DFT results

- cubic SrCl₂ (111) on rhombohedral Ca₂PI (0001): r²SCAN+rVV10 with HSE06 band edges valence-band edge of SrCl₂ above that of Ca₂PI -3.46 eV, conduction-band edge of SrCl₂ above that of Ca₂PI 0.865 eV
- P63/mmc Hf(0001) on P63/mmc Li3P(0001): r²SCAN+rVV10 with HSE06 band edges (remark: this method failed a lab check: a barrier's change between two metals on one substrate) ΦBn -0.333 eV, ΦBp 1.62 eV
- Hg4 O16 Pb1 Sn3 Zn4 (0 0 1) surface (P2, #3): r²SCAN (remark: may be polar) surface formation energy 1.00 J/m²
- trigonal MgO₂H₂ (0001) on hexagonal MoS₂ (0001): r²SCAN+rVV10 with HSE06 band edges valence-band edge of MgO₂H₂ above that of MoS₂ -0.272 eV, conduction-band edge of MgO₂H₂ above that of MoS₂ 4.83 eV
- hexagonal BN (0001)/orthorhombic P (010): r²SCAN+rVV10 W_sep 0.365 J/m², shortest nearest-neighbor distance across the interface 3.43 Å, interface dipole -0.227 eV
- WS2 on HfS2: r²SCAN+rVV10 with HSE06 band edges conduction-band edge of WS₂ above that of HfS₂ 1.06 eV
- cubic ThP (100)/cubic HfN (100): r²SCAN+rVV10 W_sep 1.38 J/m², shortest nearest-neighbor distance across the interface 2.68 Å, Φ(ThP) − Φ(HfN) 0.719 eV
- C2/c BiVO4(010) on Pbcm TlF(100): r²SCAN+rVV10 with HSE06 band edges valence-band edge of BiVO₄ above that of TlF -1.24 eV, conduction-band edge of BiVO₄ above that of TlF -1.59 eV